hydroxylated (1-102) surface of α-Al$_2$O$_3$ with OH coverages of 4.1 nm⁻² (terminal) and 4.1 nm⁻² (bridging), surface Al atom (bonded to 5 O, and to C of the adsorbate; 1.4 Å below the adsorbate-free surface's top heavy atom) beside reacted AlMe3 (split into C2H6Al (on Al and O) and CH3 (on Al)), θ = 0.82 nm⁻² by PBEsol ΔSCF on r2SCAN+rVV10 geometries (remark: its lab check passed, but had no case like this; other products may be lower) → Al 2p3/2 chemical shift referenced to the substrate's own Al 2p3/2 line -0.25 eV